DFT results

When the band of the C-C stretch of CH3 bonded to C (mixed with the rock of CH3 bonded to C; one mode per cell) at the reacting site before the step O-Ru(EtCp)* + N2H4 → O-Ru(NHNH2)* + EtCpH (earlier: Ru(EtCp)(dmpd) binds at O-H and loses dmpd as Hdmpd; dmpd = 2,4-dimethylpentadienyl) on α-cristobalite SiO2(101) with 4.9 single silanols per nm² (1.6 nm² cell) is calculated with DFT (PBEsol) (remark: not checked against measurements; another conformer than in r2SCAN+rVV10; rough, from few k-points), the infrared band strength per cell, summed over the two in-plane axes is 3.1 km/mol.